DFT results

PBE0 gives Be3Sc2F12 (space group Pbcn, orthorhombic) a computed least direct gap of 10.24 eV, a density of 2.31 g/cm³ and an energy above competing phases of 3 meV/atom.
r2SCAN+rVV10 gives CsPdPO4 (space group I4/mcm, tetragonal) a formation energy of -1.87 eV per atom.
HSE06 hybrid DFT predicts that TlCN (space group P4/nmm, tetragonal) has a formation energy of 0.47 eV per atom.
r2SCAN+rVV10 predicts that VN4Br2 (space group I4/mmm, tetragonal) has a computed band gap of 0.14 eV.